Calculated properties

DFT (PBEsol) gives NbCu3 (space group P6_3/mmc, #194) a lowest Γ-point phonon frequency excluding acoustic modes (imaginary reported as negative) of -48.73 cm-1. SevenNet-l3i5 (machine-learned potential) gives BaPtCd3 (space group I4mm, #107) (at the lattice parameters of BaPtIn3) a lowest Γ-point phonon frequency excluding acoustic modes (imaginary reported as negative) of 36.10 cm-1.